Computed values

silver ditungstate (Ag₂W₂O₇) (#2) by the study of doping limits (r2SCAN, against HSE06's band edges) → n-type Fermi-level pinning position below the conduction band edge 0.81 eV, EF − EV at the p-type doping limit 0.57 eV
chromium silicon telluride (CrSiTe₃) (#148) by r2SCAN+rVV10 → density 5.48 g/cm3, E_hull (compound itself excluded from the hull) -51 meV atom⁻¹, crystal binding energy relative to isolated atoms 3.52 eV per atom; vs experiment: density = 5.621 g/cm³ (hexagonal, calculated from X-ray cell)